DFT results

| compound | case | theory | remark | result |
|---|---|---|---|---|
| amorphous HfO2 with 6.7 OH per nm² | reaction O-H* + HfCpCl3 → O-Hf(C5H5)Cl2* + HCl (HfCpCl3 = trichloro(cyclopentadienyl)hafnium) at a full inhibitor layer of aniline (bound by aniline + OH* → C6H6N* + H2O; 4.2 per nm²), less one molecule per cell,, 1.19 nm² cell, gas at 10 Pa | transition-state theory on HSE06-D3(BJ)//r2SCAN+rVV10 | not checked against measurements; from a constrained structure, not a true saddle; one patch of a glass that a learned potential made; the true top may be higher; with estimated vibrations | log10 of the rate constant of the reaction from the adsorbed state in s⁻¹ (250 °C) 0.9 |
| bare tungsten(110) | reaction [C2H5O]* + HfI4 → I* + [C2H5O]HfI3 at a full inhibitor layer of ethanol (bound by EtOH → C2H5O* + ½ H2; 6.7 per nm²), cell footprint 1.48 nm² | r2SCAN+rVV10 | not checked against measurements; a lower path may exist; from a constrained structure, not a true saddle; the top may be a constrained point on the way into the layer | transition-state energy (relative to the separated reactants) 0.53 eV |
| amorphous WO3 with 4.1 OH per nm² (a model of tungsten's native oxide) | reaction C2H5O* + H2 → EtOH + H* at a full inhibitor layer of ethanol (bound by EtOH + OH* → C2H5O* + H2O; 3.4 per nm²), 1.46 nm² cell | r2SCAN+rVV10 | this method missed its lab check on layers' densities and losses; one patch of a glass that a learned potential made | activation barrier (from the adsorbed state) 1.97 eV; transition-state energy (relative to the separated reactants) 1.88 eV; reaction energy (from the separated reactants to the adsorbed products) 1.02 eV; reaction energy (from the separated reactants to the separated products) 1.18 eV; desorption energy of the gaseous product 0.16 eV |
| unpassivated (010)-oriented NiSi (Pnma axes, with b the smallest lattice constant) | reaction Hf(NMe2)4 → Hf(NMe2)3* + NMe2* (Hf(NMe2)4 = tetrakis(dimethylamido)hafnium) at a full inhibitor layer of aniline (bound by aniline → C6H6N* + H*; 2.7 per nm²), less one molecule per cell,, 1.13 nm² periodic slab, gas held at 10 Pa | transition-state theory on rev-vdW-DF2//r2SCAN+rVV10 | not checked against measurements; an unconfirmed saddle; the slab has a lower form; with estimated vibrations | log10 of the rate constant of the reaction from the adsorbed state in s⁻¹ (250 °C) 0.0 |
| bare copper(111) | tricarbonyl(trimethylenemethane)ruthenium adsorbed on a full inhibitor layer of imidazole (bound by imidazole → C3H3N2* + ½ H2; 6.1 per nm²), less one molecule per cell,, cell footprint 1.48 nm² | transition-state theory on r2SCAN+rVV10 | not checked against measurements; with estimated vibrations | Arrhenius activation energy of molecular desorption (250 °C) 0.48 eV; log10 of the prefactor of molecular desorption in s⁻¹ (250 °C) 17.6; log10 of the rate constant of molecular desorption in s⁻¹ (150 °C) 11.8; log10 of the rate constant of molecular desorption in s⁻¹ (250 °C) 12.9 |
| bare C54-TiSi2(001) | H2O adsorbed on a full inhibitor layer of ethanol (bound by EtOH → C2H5O* + H*; 5.1 per nm²), 1.57 nm² cell | transition-state theory on rev-vdW-DF2//r2SCAN+rVV10 | r2SCAN+rVV10 missed its lab check on layers' densities and losses; the reference surface relaxed to a lower form; the slab has a lower form | Arrhenius activation energy of molecular desorption (250 °C) 0.28 eV; log10 of the rate constant of molecular desorption in s⁻¹ (150 °C) 12.3; log10 of the rate constant of molecular desorption in s⁻¹ (250 °C) 13.0 |
| Cu2O(100) with 5.6 bridging OH per nm² (a model of copper's native oxide), carrying the product of O-H* + MoO2Br2 → O-MoO2Br* + HBr | H2 adsorbed, cell footprint 1.43 nm² | transition-state theory on rev-vdW-DF2//r2SCAN+rVV10 | not checked against measurements | Arrhenius activation energy of molecular desorption (250 °C) 0.01 eV; log10 of the rate constant of molecular desorption in s⁻¹ (150 °C) 12.2; log10 of the rate constant of molecular desorption in s⁻¹ (250 °C) 12.2; log10 of the rate constant of molecular desorption in s⁻¹ (350 °C) 12.3; log10 of the rate constant of molecular desorption in s⁻¹ (450 °C) 12.2 |
| fluorine-functionalized amorphous Al2O3 at a coverage of 7.2 F/nm² | HfCl4 adsorbed on a full inhibitor layer of (dimethylamino)trimethylsilane (bound by SiMe3(NMe2) → SiMe3(NMe2)*; 0.9 per nm²), 1.11 nm² periodic slab, gas held at 10 Pa | transition-state theory on ωB97M-V//r2SCAN+rVV10 | not checked against measurements; one patch of a glass that a learned potential made; the slab has a lower form; with estimated vibrations | log10 of the equilibrium fractional coverage by the intact molecule, ignoring reactions (250 °C) -0.1 |
| bare ruthenium(0001) | reaction [C3H5O]* + Ru(tmm)(CO)3 → [C3H5O]Ru(tmm)(CO)2* + CO (Ru(tmm)(CO)3 = tricarbonyl(trimethylenemethane)ruthenium) at a full inhibitor layer of acetone (bound by acetone → C3H5O* + ½ H2; 4.4 per nm²), less one molecule per cell,, 1.57 nm² periodic slab, gas held at 10 Pa | transition-state theory on r2SCAN+rVV10 | not checked against measurements; a lower path may exist; from a constrained structure, not a true saddle; the top may be a constrained point on the way into the layer; with estimated vibrations | log10 of the prefactor of the reaction from the adsorbed state in s⁻¹ (250 °C) 12.5; log10 of the rate constant of the reaction from the adsorbed state in s⁻¹ (250 °C) 8.9 |
| amorphous SiO2 with 4.1 OH per nm² after the reaction O-H* + Ru(EtCp)(NC4H4) → O-Ru(EtCp)* + pyrrole | reaction Ru(EtCp)* + H2 → RuH* + EtCpH, cell footprint 1.45 nm² | HSE06-D3(BJ)//r2SCAN+rVV10 | not checked against measurements; one patch of a glass that a learned potential made; the precursor's own reaction is doubtful; the reference surface relaxed to a lower form; the slab has a lower form | reaction energy (from the separated reactants to the separated products) 3.82 eV; reaction energy (from the separated reactants to the separated products, with the surface annealed) 2.64 eV |
| a-Si3N4 surface bearing 4.3 NH2 groups and 4.3 NH groups per nm² | reaction Ru(tmm)(CO)3 → Ru(tmm)(CO)2* + CO (Ru(tmm)(CO)3 = tricarbonyl(trimethylenemethane)ruthenium) at a full inhibitor layer of pinacolborane (bound by HBpin + H* → BC6H12O2* + H2; 1.7 per nm²), less one molecule per cell,, cell footprint 1.16 nm² | r2SCAN+rVV10 | an unconfirmed saddle; one patch of a glass that a learned potential made; the slab has a lower form | Bader charge of the reacting N atom at the transition state -1.55 e; Bader charge of the reacting Ru atom at the transition state 0.87 e; Bader charge of the reacting C atom at the transition state 1.08 e |
| bare cobalt(0001) | reaction Mo(cht)(CO)3 → C10H7MoO3* + H* (by C-H scission; Mo(cht)(CO)3 = tricarbonyl(cycloheptatriene)molybdenum), 0.84 nm² periodic slab, gas held at 10 Pa | transition-state theory on rev-vdW-DF2//r2SCAN+rVV10 | this method missed its lab check on sticking probabilities; a higher saddle may lie on the way; a lower path may exist; assumes that the H is carried off; crowded by its periodic images; other bonds change too; with estimated vibrations | log10 of the net rate per site in s⁻¹, ignoring competing reactions (150 °C) 2.1; log10 of the net rate per site in s⁻¹, ignoring competing reactions (250 °C) 3.9; log10 of the net rate per site in s⁻¹, ignoring competing reactions (350 °C) 4.1; log10 of the net rate per site in s⁻¹, ignoring competing reactions (450 °C) 4.1 |
| OH-terminated 4H-SiC(0001) (one OH per surface Si atom) | reaction O-H* + Mo(PhEt)2 → O-Mo(PhEt)(PhEt·H)* (Mo(PhEt)2 = bis(ethylbenzene)molybdenum), cell footprint 0.98 nm² | r2SCAN+rVV10 | on the hexagonally stacked one of this polytype's two terraces; the path runs on past a lower product | length of the new H-C bond in the product 1.17 Å; Mo-O distance in the product between the atoms that were meant to bond 2.58 Å |
| H-passivated Si(110) with a single H bonded to every outermost Si atom | reaction Si-H* + Ge2H6 → Si-GeH2(GeH3)* + H2, 1.25 nm² periodic slab, gas held at 10 Pa | transition-state theory on rev-vdW-DF2//r2SCAN+rVV10 | this method missed its lab check on sticking probabilities; a lower path may exist; with estimated vibrations | log10 of the rate constant of the reaction from the adsorbed state in s⁻¹ (250 °C) -10.1 |
| H-terminated Ge(100)-(2×1), one H per surface dimer atom | reaction Ge-H* + aniline → Ge-NHPh* + H2, cell footprint 1.28 nm² | optB88-vdW//r2SCAN+rVV10 | not checked against measurements | reaction energy (from the separated reactants to the adsorbed products) -0.24 eV; reaction energy (from the separated reactants to the separated products) -0.16 eV; desorption energy of the gaseous product 0.08 eV |
| wurtzite CoO(0001) with 5.7 bridging OH per nm² (a model of cobalt's native oxide) | H2O adsorbed on a full inhibitor layer of 3-hexyne (bound by hexyne + H* → C6H11*; 2.8 per nm²), 1.40 nm² cell | r2SCAN+rVV10 | includes a rearrangement of the surface | change in the cell's dipole moment on adsorption (positive if its positive end points outward) -0.01 e Å; zero-point correction to the adsorption energy 0.12 eV; harmonic entropy of adsorption (250 °C, 1 bar) -166 J/(mol K) |
| amorphous MoO3, OH coverage 4.1 nm⁻² (native MoOx model) | tricarbonyl(trimethylenemethane)ruthenium adsorbed on a full inhibitor layer of aniline (bound by aniline + OH* → C6H6N* + H2O; 2.7 per nm²), cell footprint 1.46 nm² | transition-state theory on r2SCAN+rVV10 | not checked against measurements; one patch of a glass that a learned potential made; with estimated vibrations | Arrhenius activation energy of molecular desorption (250 °C) 0.66 eV; log10 of the prefactor of molecular desorption in s⁻¹ (250 °C) 17.6; log10 of the rate constant of molecular desorption in s⁻¹ (150 °C) 9.6; log10 of the rate constant of molecular desorption in s⁻¹ (250 °C) 11.2; log10 of the rate constant of molecular desorption in s⁻¹ (350 °C) 12.2 |
| bare (100) face of TiN | reaction Mn(iPr-amd)2 → Mn(iPr-amd)* + iPr-amd* (Mn(iPr-amd)2 = bis(N,N'-diisopropylacetamidinato)manganese) at a full inhibitor layer of aniline (bound by aniline → C6H6N* + ½ H2; 4.5 per nm²), 1.78 nm² periodic slab, gas held at 10 Pa | transition-state theory on r2SCAN+rVV10 | not checked against measurements; a structure isn't fully relaxed; a surface atom is drawn up, over an unknown barrier; from a constrained structure, not a true saddle; the final products' energy is unknown; with estimated vibrations | log10 of the net rate per site in s⁻¹, ignoring competing reactions (150 °C) -86.2; log10 of the net rate per site in s⁻¹, ignoring competing reactions (250 °C) -70.6; log10 of the net rate per site in s⁻¹, ignoring competing reactions (350 °C) -60.0 |
| clean c-TaN(100), distorted | reaction RuCpEt(CO)2 → C9H9O2Ru* + H* (by C-H scission, with the H going to the surface's N; RuCpEt(CO)2 = dicarbonyl(cyclopentadienyl)(ethyl)ruthenium), 1.54 nm² periodic slab, gas held at 10 Pa | transition-state theory on optB88-vdW//r2SCAN+rVV10 | r2SCAN+rVV10 missed its lab check on sticking probabilities; a structure isn't fully relaxed; its electronic state is in doubt; the ideal slab's distortion is peculiar to this cell; the product can fall back, so it assumes a further step that takes 1 s; with estimated vibrations | log10 of the net rate per site in s⁻¹, ignoring competing reactions (150 °C) -8.8; log10 of the net rate per site in s⁻¹, ignoring competing reactions (250 °C) -7.1; log10 of the net rate per site in s⁻¹, ignoring competing reactions (350 °C) -6.0; log10 of the net rate per site in s⁻¹, ignoring competing reactions (450 °C) -5.1 |